Calculated properties

crystal, method, remark, result
trigonal Sb2Te (0001)/tetragonal SnO2 (101) stack, r2SCAN+rVV10, -, closest atomic contact across the interface 2.39 Å; dipole potential step across the interface -1.66 eV
SiGe (110) contacted by Ru2Si, r2SCAN with HSE06 band edges, -, barrier height ΦBn 0.855 eV; barrier height ΦBp 0.179 eV
Fm-3m ZrN(100) on Fd-3m Gd2Ti2O7(100), r2SCAN+rVV10 with HSE06 band edges, this method failed a lab check: a barrier's change between two metals on one substrate; 4f levels left out, barrier height ΦBn 0.415 eV; barrier height ΦBp 4.08 eV
interface between Mo (110) and Al-terminated LiAlO2 (101), r2SCAN+rVV10 with HSE06 band edges, -, barrier height ΦBn 2.89 eV
TiSi2 (010) (Fddd)/β-TeO3 (0001) stack, r2SCAN+rVV10, this method failed a lab check: work of separation, work per unit area to separate the interface into two free surfaces 5.50 J/m^2
"P41212 SiO2(001) on Pnma ScAlO3(100), fit 2", r2SCAN+rVV10 with HSE06 band edges, -, valence-band offset (SiO2 minus ScAlO3) -0.793 eV; conduction-band offset (SiO2 minus ScAlO3) 0.227 eV
"Si/Ge0.875Sn0.125, pseudomorphic on Si0.59375Ge0.40625(001)", HSE06 + SOC, -, conduction-band offset (Ge0.875Sn0.125 minus Si) 0.504 eV; valence-band offset (Si minus Ge0.875Sn0.125) -1.09 eV; computed band gap Eg of Si 0.854 eV
1L-MoSSe (Se side down)/IrO2 (110), r2SCAN+rVV10, -, unrelaxed separation energy per unit area 0.439 J/m^2; interlayer spacing at the contact 2.44 Å; contact work function 6.06 eV; E_vac(with sheet) − E_vac(without sheet) 0.0883 eV
"In0.0625Al0.9375As/In0.125Ga0.875As0.125Sb0.875, pseudomorphic on InP(001)", HSE06 + SOC, -, conduction-band offset (In0.125Ga0.875As0.125Sb0.875 minus In0.0625Al0.9375As) 0.0742 eV; valence-band offset (In0.0625Al0.9375As minus In0.125Ga0.875As0.125Sb0.875) -1.22 eV; computed band gap Eg of In0.0625Al0.9375As 1.66 eV; computed band gap Eg of In0.125Ga0.875As0.125Sb0.875 0.517 eV
"fcc Cu (111)/tetragonal NbP (101) stack, coincidence cell 4", r2SCAN+rVV10, -, work per unit area to separate the interface into two free surfaces 2.99 J/m^2; closest atomic contact across the interface 2.18 Å; contact potential difference (CPD) 0.354 eV
1L-SnSe/VSe2, r2SCAN+rVV10 with HSE06 band edges, "this method failed a lab check: a barrier's change between two contacts, against spectra", barrier height ΦBn 1.42 eV; barrier height ΦBp 0.121 eV
rhombohedral NdAlO3 (10-14) on top of cubic LaAlO3 (110), r2SCAN+rVV10 with HSE06 band edges, 4f levels left out, valence-band offset (NdAlO3 minus LaAlO3) 0.00946 eV; conduction-band offset (NdAlO3 minus LaAlO3) 0.817 eV
orthorhombic BaSiO3 (001)/rhombohedral ZnSnF6 (11-20) stack, r2SCAN+rVV10, -, work per unit area to separate the interface into two free surfaces 1.05 J/m^2; closest atomic contact across the interface 1.89 Å; dipole potential step across the interface -2.90 eV
"Zn0.625Cd0.375Se/MgS0.875Te0.125, pseudomorphic on Zn0.75Cd0.25Se(001)", HSE06 + SOC, -, conduction-band offset (MgS0.875Te0.125 minus Zn0.625Cd0.375Se) 0.918 eV; valence-band offset (Zn0.625Cd0.375Se minus MgS0.875Te0.125) 0.706 eV; computed band gap Eg of Zn0.625Cd0.375Se 1.84 eV; computed band gap Eg of MgS0.875Te0.125 3.47 eV
cubic SrO (100)/rhombohedral CaCO3 (10-14) stack, r2SCAN+rVV10, -, work per unit area to separate the interface into two free surfaces 0.583 J/m^2; closest atomic contact across the interface 2.34 Å; dipole potential step across the interface -1.14 eV
fcc Pt (110)/tetragonal Ga2AsP (100) [zincblende (110)] stack, r2SCAN+rVV10, -, closest atomic contact across the interface 2.20 Å; dipole potential step across the interface 0.879 eV
"cubic Fe4N (100)/zinc-blende AlSb (100) stack, coincidence cell 2", r2SCAN+rVV10, this method failed a lab check: work of separation, work per unit area to separate the interface into two free surfaces 2.47 J/m^2
PbBi2Te4 (2L), r2SCAN+rVV10, this method failed a lab check: work of separation, energy per unit area required to separate the layers 0.303 J/m^2
"hexagonal Zn (0001)/orthorhombic AlGaN2 (110) [wurtzite (10-10)] stack, coincidence cell 3", r2SCAN+rVV10, -, closest atomic contact across the interface 1.97 Å; dipole potential step across the interface 0.0546 eV
monoclinic LuTaO4 (010)/cubic Si (111) stack, r2SCAN+rVV10, -, closest atomic contact across the interface 1.71 Å
"cubic CaO (100) contacted by cubic NbC (100), coincidence cell 2", r2SCAN+rVV10 with HSE06 band edges, this method failed a lab check: a barrier's change between two metals on one substrate, barrier height ΦBn 2.47 eV; barrier height ΦBp 2.85 eV
P63mc ZnO(0001)A on P-6c2 BaTiSi3O9(0001), r2SCAN+rVV10 with HSE06 band edges, -, valence-band offset (ZnO minus BaTiSi3O9) 1.20 eV; conduction-band offset (ZnO minus BaTiSi3O9) -1.34 eV
Cu(001) on Nb2O5(100) (B-type pentoxide structure), r2SCAN+rVV10, -, metal–substrate distance 1.73 Å
Al2O3/AlFe interface, r2SCAN with HSE06 band edges, a learned potential made the glass; doubtful, barrier height ΦBp 4.73 eV
tetragonal SnO (001)/tetragonal WO3 (001) stack, r2SCAN+rVV10, -, work per unit area to separate the interface into two free surfaces 0.578 J/m^2; closest atomic contact across the interface 2.97 Å; dipole potential step across the interface -2.27 eV
cubic Ir (111)/hexagonal Ru (0001) stack, r2SCAN+rVV10, -, work per unit area to separate the interface into two free surfaces 6.30 J/m^2; closest atomic contact across the interface 2.66 Å; contact potential difference (CPD) 0.502 eV
"Fm-3m NaI(110) on F-43m TmNiSb(110), fit 2", r2SCAN+rVV10 with HSE06 band edges, 4f levels left out, valence-band offset (NaI minus TmNiSb) -3.35 eV; conduction-band offset (NaI minus TmNiSb) 0.737 eV
rhombohedral IrF3 (01-12) on top of rhombohedral CdCN2 (01-12), r2SCAN+rVV10 with HSE06 band edges, -, valence-band offset (IrF3 minus CdCN2) 0.305 eV; conduction-band offset (IrF3 minus CdCN2) -0.0628 eV
"cubic KBr (110)/orthorhombic Ag3PS4 (100) stack, coincidence cell 3", r2SCAN+rVV10, -, work per unit area to separate the interface into two free surfaces 0.401 J/m^2; closest atomic contact across the interface 2.64 Å; dipole potential step across the interface -1.44 eV
cubic BaF2 (111)/ε-GaSe (0001) stack, r2SCAN+rVV10, -, work per unit area to separate the interface into two free surfaces 0.219 J/m^2; closest atomic contact across the interface 3.12 Å; dipole potential step across the interface -0.0169 eV
P63/mmc Ta2GaC(0001) on Fm-3m CdF2(110), r2SCAN+rVV10 with HSE06 band edges, this method failed a lab check: a barrier's change between two metals on one substrate, barrier height ΦBn 0.0415 eV; barrier height ΦBp 5.18 eV
AlB2-type ThNi2 (0001)/rock-salt MgO (100) stack, r2SCAN+rVV10, this method failed a lab check: work of separation, work per unit area to separate the interface into two free surfaces 0.980 J/m^2